{"compound": "bare a-InGaZnO4", "system": "surface O atom (bonded to 3 Zn, and to Si of the adsorbate; 1.5 Å below the adsorbate-free surface's top heavy atom) beside intact adsorbed SiH2I2, surface coverage 0.86 nm⁻²", "method": "HSE06 ΔSCF on r2SCAN+rVV10 geometries", "remark": "its lab check passed, but had no case like this; one small patch, and a learned potential made the glass; at best metastable, as a reacted form is lower", "BE(O 1s) relative to E_vac of the surface prior to adsorption (single-line experimental calibration) [eV]": 537.65, "EB(O 1s) − EB(substrate O 1s) [eV]": 1.60}